{"formula": "Al₄GaInP₄As₂", "sg": "No. 5", "xc": "HSE06@PBE", "theoretical widest band gap in the vicinity of the Fermi level [eV]": 2.120, "theoretical energy of the lowest unoccupied state relative to the highest occupied state [eV]": 2.120}
{"formula": "SnNiAuIn(112̄0) slab", "sg": "No. 156", "case": "6.2-Å-thick slab", "xc": "DFT (PBEsol)", "WF [eV]": 4.52}